[PBEsol+D3(BJ)] In5GaN6 (indium gallium nitride) (space group #3): calculated E_LUMO − E_HOMO = 0.023 eV
[HSE06 hybrid DFT] MgMoRh2 intermetallic (space group #123), neutral Rh-on-Mo antisite (Rh_{Mo}), 32-atom cell: density of states within about 0.4 eV of the Fermi energy = 0.481 states/eV per atom